crystal, symmetry, method, result
yttrium barium cuprate, Pmmm, r2SCAN, average atomic basin volume of barium from Bader analysis 21.8 Å³; average atomic basin volume of yttrium from Bader analysis 11.8 Å³; average atomic basin volume of copper from Bader analysis 10.4 Å³; average atomic basin volume of oxygen from Bader analysis 12.2 Å³
Sc2ZrAg, P4/mmm, r2SCAN, average atomic basin volume of scandium from Bader analysis 13.9 Å³; average atomic basin volume of zirconium from Bader analysis 31.9 Å³; average atomic basin volume of silver from Bader analysis 27.8 Å³
Sc2RhAl, P4/mmm, r2SCAN, average atomic basin volume of scandium from Bader analysis 11.2 Å³; average atomic basin volume of rhodium from Bader analysis 26.8 Å³; average atomic basin volume of aluminum from Bader analysis 22.3 Å³
La2NiBi4, P-4m2, r²SCAN+rVV10, average atomic basin volume of lanthanum from Bader analysis 23.8 Å³; average atomic basin volume of nickel from Bader analysis 16.1 Å³; average atomic basin volume of bismuth from Bader analysis 35.2 Å³
ordered Ba2.5Sr0.5Bi2, C2/m, r²SCAN+rVV10, average atomic basin volume of barium from Bader analysis 33.8 Å³; average atomic basin volume of strontium from Bader analysis 25.5 Å³; average atomic basin volume of bismuth from Bader analysis 64.7 Å³
TiCoRhIr, Pmmm, r2SCAN, average atomic basin volume of titanium from Bader analysis 8.6 Å³; average atomic basin volume of cobalt from Bader analysis 11.1 Å³; average atomic basin volume of rhodium from Bader analysis 15.9 Å³; average atomic basin volume of iridium from Bader analysis 18.2 Å³
Ti5NbPd4, P4/mmm, r2SCAN, average atomic basin volume of titanium from Bader analysis 11.0 Å³; average atomic basin volume of niobium from Bader analysis 21.0 Å³; average atomic basin volume of palladium from Bader analysis 21.1 Å³
CaLa3Au2, Pmc2_1, r2SCAN, average atomic basin volume of calcium from Bader analysis 16.7 Å³; average atomic basin volume of lanthanum from Bader analysis 27.4 Å³; average atomic basin volume of gold from Bader analysis 41.5 Å³
K2Co2PdSe4, Fmmm, r2SCAN, average atomic basin volume of potassium from Bader analysis 22.4 Å³; average atomic basin volume of cobalt from Bader analysis 15.1 Å³; average atomic basin volume of palladium from Bader analysis 21.4 Å³; average atomic basin volume of selenium from Bader analysis 30.6 Å³
La2YPdPt2Sn3, Amm2, r2SCAN, average atomic basin volume of lanthanum from Bader analysis 21.3 Å³; average atomic basin volume of yttrium from Bader analysis 15.8 Å³; average atomic basin volume of palladium from Bader analysis 21.5 Å³; average atomic basin volume of platinum from Bader analysis 28.1 Å³; average atomic basin volume of tin from Bader analysis 24.4 Å³
Sr5Sb3F, I4/mcm, r²SCAN+rVV10, average atomic basin volume of strontium from Bader analysis 21.4 Å³; average atomic basin volume of antimony from Bader analysis 55.9 Å³; average atomic basin volume of fluorine from Bader analysis 16.3 Å³
K7CaLu2B15O30, R32, r2SCAN, average atomic basin volume of potassium from Bader analysis 20.5 Å³; average atomic basin volume of calcium from Bader analysis 12.6 Å³; average atomic basin volume of lutetium from Bader analysis 12.2 Å³; average atomic basin volume of boron from Bader analysis 1.6 Å³; average atomic basin volume of oxygen from Bader analysis 17.2 Å³
Tl4SClF, P2_1/m, r²SCAN+rVV10, average atomic basin volume of thallium from Bader analysis 30.0 Å³; average atomic basin volume of sulfur from Bader analysis 29.5 Å³; average atomic basin volume of chlorine from Bader analysis 30.5 Å³; average atomic basin volume of fluorine from Bader analysis 14.5 Å³
Bi3TeSe6, P2_1/m, r²SCAN+rVV10, average atomic basin volume of bismuth from Bader analysis 25.0 Å³; average atomic basin volume of tellurium from Bader analysis 28.4 Å³; average atomic basin volume of selenium from Bader analysis 33.3 Å³
Zn4CrSe5, Cm, r2SCAN, average atomic basin volume of zinc from Bader analysis 14.7 Å³; average atomic basin volume of chromium from Bader analysis 15.5 Å³; average atomic basin volume of selenium from Bader analysis 31.3 Å³
SrNi3Zn9, C2/m, r2SCAN, average atomic basin volume of strontium from Bader analysis 16.8 Å³; average atomic basin volume of nickel from Bader analysis 13.9 Å³; average atomic basin volume of zinc from Bader analysis 14.6 Å³